DFT (r2SCAN) predicts that a Zn atom (bonded to 4 O; 3.89 Å from the defect) at an O vacancy holding two H (charge 0; as two H on metals; the missing O was bonded to 2 Ga and 1 Zn; nearest metals Ga at 1.7 Å, Ga at 1.9 Å, Zn at 2.0 Å, Zn at 3.8 Å and In at 3.9 Å) in amorphous InGaZnO4 (remark: such values missed their lab check; a learned potential made the glass) has a C_Q (e²qQ/h) of ⁶⁷Zn of 16.8 MHz and a η (EFG) of 0.88.